Simulation summary

* AlMe2Cl adsorbed on fluorinated bixbyite Y2O3(111), with 3.1 bridging F per nm², molecularly adsorbed at 0.52 per nm²: r2SCAN+rVV10 shortest interfacial Cl-Y bond, adsorbate Cl to substrate Y 2.80 angstrom, shortest interfacial Al-O bond, adsorbate Al to substrate O 1.79 angstrom, maximum change in Al–Cl bond length upon adsorption 0.201 angstrom, maximum change in Al–C bond length upon adsorption 0.038 angstrom